GGA-PBEsol predicts that BBr2MgO3RbZn (No. 146) has a static dielectric constant of 4.7. GGA-PBEsol predicts that CdZn4Te5 (Imm2) (remark: doubtful) has a static dielectric constant of 11.7. GGA-PBEsol gives Ca6Se8Zr (No. 225) (-1.2% biaxial strain in the (111) plane) a static dielectric constant of 13.6. r2SCAN meta-GGA gives K3S2SbSe2 (No. 42) a static dielectric constant of 7.4.